DFT results

Q: What does r2SCAN+rVV10 give for the Au_Co defect (site 2 of 2) in intermetallic Ru₃Co₂NiCu₂ in C222 (1 out of 8)?
A: The DOS near E_F (about ±0.4 eV) is 1.002 states/eV per atom, the spin polarization ratio near the Fermi energy is -15.96 %, the total magnetic moment per cell is 23.44 Bohr magnetons and the largest atomic spin magnetic moment is 1.963 Bohr magnetons.